{"formula": "α-cristobalite SiO2(101) with 4.9 single silanols per nm²", "case": "N atom (in C9H27N3Sn; bonded to H, 2 C and Sn) of reacted Sn(iPr)(NMe2)3 (turned into C9H27N3Sn (with H2 from the slab, on O)), coverage 0.61 per nm²", "xc": "PBEsol ΔSCF on r²SCAN+rVV10 geometries", "remark": "not checked against measurements; other products may be lower", "core-level N 1s binding-energy shift (relative to N bonded to 2 C and Sn in gaseous Sn(iPr)(NMe2)3) [eV]": 2.95}